Computed values

hydroxyl-terminated wurtzite ZnO(0001) with bridging OH at a surface density of 5.6 nm⁻², surface Zn atom (bonded to 3 O, and to C of the adsorbate; 1.0 Å below the adsorbate-free surface's top heavy atom) beside reacted GaEt3 (split into C4H10Ga (on O) and C2H5 (on Zn)), coverage = 0.92/nm2 / r²SCAN ΔSCF on r²SCAN+rVV10 geometries (remark: its lab check passed, but had no case like this; the slab has an unscreened polarization field; other products may be lower) / final-state (screening) contribution to the Zn 2p3/2 binding energy shift from the substrate line: -0.28 eV